PBEsol predicts that rhombohedral As2CdK4 in R-3m has an energy of formation of -0.39 eV per atom.
r2SCAN gives cubic AsBr3Ca3 in Pm-3m (in the unit cell of Ca3AsCl3) a bulk modulus of 56 GPa.
In experiments on unstrained O3Y2 (Ia-3), the band gap is 5.6 eV (approximate value). LAK gives orthorhombic O3Y2 in Pbcn (in the unit cell of In2O3) a computed smallest direct gap of 5.249 eV.
Stillinger-Weber (force field) predicts that trigonal Cd4SSe2Te in P3m1 ((0001) in-plane biaxial strain of -1%) has an energy relative to the unstrained cell of 1.839 meV/atom and a mean in-plane stress, positive in tension of -1.050 GPa.
PBEsol predicts that a free-standing 2D crystal of S9SeSn5 (remark: doubtful) has a mean electron mass of 0.35 electron masses.
PBE predicts that tetragonal AlBi2O6Y in P4/mmm has a volume of 13.6 Å³ per atom.
BLYP gives α-B2Mo in P6/mmm (-3% biaxial strain parallel to (0001), zero out-of-plane strain) a density of states within about 0.2 eV of the Fermi level of 0.525 states/eV per atom, a mean Fermi velocity of 6.111 10⁵ m/s, an energy relative to the unstrained cell of 38.24 meV/atom and a mean in-plane stress, positive in tension of -23.85 GPa.
PET-OMat-S (machine-learned potential) gives Cs2SnI6 in Fm-3m (remark: without LO-TO splitting) a top optical phonon of 147 cm⁻¹.
WC predicts that cubic AuNi2Sn in F-43m has an energy of formation of 0.11 eV per atom.
r2SCAN+D3(BJ)-ATM predicts that tetragonal Mg2SSe in P-4m2 has a volume of 24.1 Å³ per atom.
PBE0@PBE gives Si2GeO6 in C222 (+1% uniaxial strain along [100]) a computed smallest direct gap of 7.404 eV.
PBE+D3(BJ) gives 3R-NbS2 a density of states within about 0.2 eV of the Fermi level of 0.858 states/eV per atom and a mean Fermi velocity of 2.494 10⁵ m/s.